DFT results

r2SCAN meta-GGA gives ScZr2N3 [Immm] a ΔE_f of -2.1 eV per atom.
HSE06 hybrid DFT gives Cd2Sn2AsBiSb2 [C2] (remark: doubtful: it includes the strain energy of another functional's geometry) a ΔE_f of -0.1 eV per atom.
rSCAN gives Sc3ZnAl2 [P4/mmm] (remark: doubtful: it includes the strain energy of another functional's geometry) a ΔE_f of -0.5 eV per atom.
BEEF-vdW predicts that MoTa2VC3 [R3m] has a ΔE_f of -0.4 eV per atom.
PET-OMAD-S (machine-learned potential) gives TiTaMo2 [F-43m] a ΔE_f of -0.1 eV per atom.
DFT-LDA gives Sc2O2S [P-3m1] (remark: doubtful: it includes the strain energy of another functional's geometry) a ΔE_f of -3.5 eV per atom. Measurements on Sc2O2S (hexagonal, P63/mmc) find a formation enthalpy of -1828 kJ/mol (298 K).
AM05 predicts that Nb2Ag [I4/mcm] (remark: doubtful: it includes the strain energy of another functional's geometry) has a ΔE_f of 0.4 eV per atom.
OFR2 predicts that CuSn2 [Fm-3m] has a ΔE_f of 0.1 eV per atom.